Calculations on C11H12N2O3S (space group P-1) with r2SCAN+rVV10 yield a mean net atomic charge of C from Bader analysis of 0.41 e, a mean net atomic charge of H from Bader analysis of 0.13 e, a mean net atomic charge of O from Bader analysis of -1.19 e, a mean net atomic charge of N from Bader analysis of -1.32 e and a mean net atomic charge of S from Bader analysis of 0.14 e. With r²SCAN, we obtain for Sr5La6Nb4O24 (space group C2/c) a mean net atomic charge of Sr from Bader analysis of 1.61 e, a mean net atomic charge of La from Bader analysis of 2.15 e, a mean net atomic charge of Nb from Bader analysis of 2.83 e and a mean net atomic charge of O from Bader analysis of -1.34 e. With r²SCAN, we obtain for WMo4Si3 (space group I4/mcm) a mean net atomic charge of W from Bader analysis of 0.14 e, a mean net atomic charge of Mo from Bader analysis of 0.36 e and a mean net atomic charge of Si from Bader analysis of -0.53 e. Calculations on Ag2MgP2S6 (space group C2/c) with r2SCAN+rVV10 yield a mean net atomic charge of Ag from Bader analysis of 0.42 e, a mean net atomic charge of Mg from Bader analysis of 1.70 e, a mean net atomic charge of P from Bader analysis of 1.24 e and a mean net atomic charge of S from Bader analysis of -0.84 e. Calculations on MnPt5 (space group P4/mmm) with r²SCAN yield a mean net atomic charge of Mn from Bader analysis of 0.98 e and a mean net atomic charge of Pt from Bader analysis of -0.20 e. Calculations on Ca3PtO6 (space group R-3) with r²SCAN yield a mean net atomic charge of Ca from Bader analysis of 1.59 e, a mean net atomic charge of Pt from Bader analysis of 1.98 e and a mean net atomic charge of O from Bader analysis of -1.13 e. With r2SCAN+U, we obtain for K3CoO3 (space group P6_3/m) a mean net atomic charge of K from Bader analysis of 0.82 e, a mean net atomic charge of Co from Bader analysis of 1.28 e and a mean net atomic charge of O from Bader analysis of -1.25 e. With r2SCAN+U, we obtain for CoPdTeO6 (space group P-31c) a mean net atomic charge of Co from Bader analysis of 1.52 e, a mean net atomic charge of Pd from Bader analysis of 1.52 e, a mean net atomic charge of Te from Bader analysis of 3.38 e and a mean net atomic charge of O from Bader analysis of -1.07 e. Calculations on H2I3 (space group Fdd2) with r2SCAN+rVV10 yield a mean net atomic charge of H from Bader analysis of -0.01 e and a mean net atomic charge of I from Bader analysis of 0.00 e. With r2SCAN+rVV10, we obtain for LiTlUTe3 (space group Cmcm) a mean net atomic charge of Li from Bader analysis of 0.86 e, a mean net atomic charge of Tl from Bader analysis of 0.54 e, a mean net atomic charge of U from Bader analysis of 1.77 e and a mean net atomic charge of Te from Bader analysis of -1.06 e. With r²SCAN, we obtain for Ho3Cu4Sn4 (space group Immm) a mean net atomic charge of Ho from Bader analysis of 1.54 e, a mean net atomic charge of Cu from Bader analysis of -0.36 e and a mean net atomic charge of Sn from Bader analysis of -0.79 e. With r²SCAN, we obtain for Mg2Zr3Pd3 (space group P6_3/mcm) a mean net atomic charge of Mg from Bader analysis of 1.53 e, a mean net atomic charge of Zr from Bader analysis of 1.32 e and a mean net atomic charge of Pd from Bader analysis of -2.34 e. Calculations on KBaBiPoO6 (space group P2_1/m) with r²SCAN yield a mean net atomic charge of K from Bader analysis of 0.86 e, a mean net atomic charge of Ba from Bader analysis of 1.61 e, a mean net atomic charge of Bi from Bader analysis of 2.13 e, a mean net atomic charge of Po from Bader analysis of 2.86 e and a mean net atomic charge of O from Bader analysis of -1.24 e. Calculations on Sc7Rh2Te2 (space group Imm2) with r²SCAN yield a mean net atomic charge of Sc from Bader analysis of 1.35 e, a mean net atomic charge of Rh from Bader analysis of -3.06 e and a mean net atomic charge of Te from Bader analysis of -1.66 e. Calculations on Pr2HfS5 (space group Pnma) with r²SCAN yield a mean net atomic charge of Pr from Bader analysis of 1.97 e, a mean net atomic charge of Hf from Bader analysis of 2.26 e and a mean net atomic charge of S from Bader analysis of -1.24 e. Calculations on C12H8N4NiO2 (space group P21/c) with r2SCAN+rVV10 yield a mean net atomic charge of Ni from Bader analysis of 1.27 e, a mean net atomic charge of C from Bader analysis of 0.41 e, a mean net atomic charge of O from Bader analysis of -1.22 e, a mean net atomic charge of N from Bader analysis of -1.10 e and a mean net atomic charge of H from Bader analysis of 0.08 e. Calculations on KTa(AsO4)2 (space group C2/m) with r²SCAN yield a mean net atomic charge of K from Bader analysis of 0.91 e, a mean net atomic charge of Ta from Bader analysis of 3.13 e, a mean net atomic charge of As from Bader analysis of 2.86 e and a mean net atomic charge of O from Bader analysis of -1.22 e. With r2SCAN+rVV10, we obtain for KNaPaCl6 (space group P-31c) a mean net atomic charge of K from Bader analysis of 0.88 e, a mean net atomic charge of Na from Bader analysis of 0.88 e, a mean net atomic charge of Pa from Bader analysis of 2.51 e and a mean net atomic charge of Cl from Bader analysis of -0.71 e. Calculations on SrCrCuAs2 (space group I-4m2) with r²SCAN yield a mean net atomic charge of Sr from Bader analysis of 1.46 e, a mean net atomic charge of Cr from Bader analysis of 0.86 e, a mean net atomic charge of Cu from Bader analysis of 0.08 e and a mean net atomic charge of As from Bader analysis of -1.20 e. Calculations on SeOCl2 (space group P2_1/c) with r2SCAN+rVV10 yield a mean net atomic charge of Se from Bader analysis of 1.68 e, a mean net atomic charge of Cl from Bader analysis of -0.34 e and a mean net atomic charge of O from Bader analysis of -1.00 e. Calculations on ordered Ba0.5Sr0.5Mg0.5Zn0.5 (space group P4mm) with r²SCAN yield a mean net atomic charge of Ba from Bader analysis of 0.96 e, a mean net atomic charge of Sr from Bader analysis of 1.17 e, a mean net atomic charge of Mg from Bader analysis of -0.84 e and a mean net atomic charge of Zn from Bader analysis of -1.29 e. Calculations on NiAgIn4 (space group P4/mmm) with r²SCAN yield a mean net atomic charge of Ni from Bader analysis of -0.58 e, a mean net atomic charge of Ag from Bader analysis of -0.61 e and a mean net atomic charge of In from Bader analysis of 0.30 e. With r²SCAN, we obtain for RbMoO2(AsO4) (space group Fddd) a mean net atomic charge of Rb from Bader analysis of 0.91 e, a mean net atomic charge of Mo from Bader analysis of 2.82 e, a mean net atomic charge of As from Bader analysis of 2.85 e and a mean net atomic charge of O from Bader analysis of -1.10 e. Calculations on TmAgPb (space group P-62m) with r²SCAN yield a mean net atomic charge of Tm from Bader analysis of 1.56 e, a mean net atomic charge of Ag from Bader analysis of -0.45 e and a mean net atomic charge of Pb from Bader analysis of -1.10 e.